{"formula": "V3Ru2", "sg": "P4/mmm", "case": "(110) surface, 6.3 Å film", "xc": "PBEsol", "specific surface energy [J/m2]": 2.9}
{"formula": "Co3Ni7", "sg": "C2/m", "case": "neutral Ni monovacancy (V_Ni) (site 4 of 4), 30-atom host supercell, Ni-rich regime", "xc": "r2SCAN", "formation enthalpy [eV]": 1.6}
{"formula": "Co5Ni3Ag2", "sg": "P3m1", "xc": "PBEsol+DMFT", "maximum long-time d-shell magnetic moment in the paramagnetic phase [Bohr magnetons]": 1.354, "maximum equal-time d-shell moment [Bohr magnetons]": 1.778}
{"formula": "ZrNiAuAl", "case": "(10-10)-oriented film, slab thickness of about 11 Å", "xc": "PBEsol", "density of electronic states g(E) within roughly 0.2 eV on either side of the Fermi level [states/eV per atom]": 0.645}
{"formula": "Fe2Co2Ni", "sg": "I4mm", "case": "(100) surface, film 6.1 angstroms in thickness", "xc": "MEAM (force field)", "specific surface energy [J/m2]": 2.2}
{"formula": "chalcopyrite CdGeP2", "sg": "I-42d", "case": "B substituting for Ge, 1 in 8", "xc": "PBEsol+D3(BJ)", "remark": "doubtful: it includes the strain energy of another functional's geometry", "substitutional energy [eV]": 0.6}
{"formula": "HfZrSe4I4", "sg": "P1", "xc": "GLLB-SC", "hole effective mass (harmonic mean over directions) [m₀]": 1.235}
{"formula": "HfZr2S4Se2", "sg": "P3m1", "case": "substitutional Lu impurity at the Hf site (Lu_Hf), 1 in every 4 substituted", "xc": "HSE06+D3(BJ)", "remark": "doubtful", "net μ_spin per cell [Bohr magnetons]": 0.000, "maximum site-projected spin moment [Bohr magnetons]": 0.000}
{"formula": "Fe5Co6Si", "sg": "Immm", "case": "(001) surface, film 5.9 angstroms in thickness", "xc": "HSE06", "magnetic moment [μB per atom]": 2.2}
{"formula": "BaAu", "sg": "Pnma", "case": "substitutional Cu impurity at the Au site (Cu_Au), 1 in every 16 substituted", "xc": "r2SCAN", "substitutional energy [eV]": 1.6}
{"formula": "Ga3Al2N2P3", "sg": "I-4m2", "case": "neutral interstitial Li (Li_i), pure-element reservoirs, 50-atom supercell", "xc": "OFR2", "remark": "doubtful: it includes the strain energy of another functional's geometry", "formation enthalpy [eV]": -0.4}
{"formula": "Pd2NiAu", "sg": "P4/mmm", "case": "substitutional Hg impurity at the Au site (Hg_Au), 1 in every 8 substituted", "xc": "r²SCAN-L", "remark": "doubtful: it includes the strain energy of another functional's geometry", "substitutional energy [eV]": 0.0}
{"formula": "CdBiSb", "sg": "P3m1", "case": "(11-20) surface, 10.6 Å film", "xc": "HSE06", "remark": "doubtful: it includes the strain energy of another functional's geometry", "specific surface energy [J/m2]": 0.2}
{"formula": "BaMg4GeSi2", "sg": "P4/mmm", "case": "neutral Mg-on-Ge antisite defect (Mg_Ge), simulation box of 32 atoms", "xc": "HISS", "density of electronic states g(E) within roughly 0.4 eV on either side of the Fermi level [states/eV per atom]": 0.176}
{"formula": "SrAu2AgZn2", "sg": "P-3m1", "case": "(10-10) surface, film 3.9 angstroms in thickness", "xc": "LDA", "calculated VBM–CBM gap [eV]": 0.0}
{"formula": "SrMg2AuGa", "sg": "I4mm", "case": "(100) surface, film 8.9 angstroms in thickness", "xc": "TM", "density of electronic states g(E) within roughly 0.2 eV on either side of the Fermi level [states/eV per atom]": 0.713}
{"formula": "Ca2MnGaO5", "sg": "Cm", "case": "substitutional N impurity at the O site (N_O) (next to 1 Ga), 1 in every 20 substituted", "xc": "HSE06", "density of electronic states g(E) within roughly 0.4 eV on either side of the Fermi level [states/eV per atom]": 0.020, "spin polarization ratio near the Fermi energy [%]": 100, "net μ_spin per cell [Bohr magnetons]": 15, "maximum site-projected spin moment [Bohr magnetons]": 3.479}
{"formula": "CaRuC", "sg": "P4/nmm", "xc": "PBEsol", "remark": "doubtful", "bulk modulus B [GPa]": 58}
{"formula": "NbSe2", "sg": "P63/mmc", "xc": "BEEF-vdW", "density of electronic states g(E) within roughly 0.4 eV on either side of the Fermi level [states/eV per atom]": 0.638}
{"formula": "W6Ag", "sg": "R-3", "case": "(10-10) surface, film 6.9 angstroms in thickness", "xc": "PET-OMat-S (machine-learned potential)", "specific surface energy [J/m2]": 2.5}
{"formula": "TaW4", "sg": "I4/m", "case": "(100) surface, film 7.1 angstroms in thickness", "xc": "r2SCAN", "specific surface energy [J/m2]": 3.9}
{"formula": "VTe2H", "sg": "R3m", "case": "nanosheet, 3L", "xc": "LDA", "electron effective mass [m₀]": 0.62}
{"formula": "CsO", "sg": "Cmce", "xc": "HSE12s", "calculated VBM–CBM gap [eV]": 3.3}
{"formula": "RbKMn2Cl6", "sg": "Cmmm", "xc": "r²SCAN+rVV10", "maximum site-projected spin moment [Bohr magnetons]": 4.550}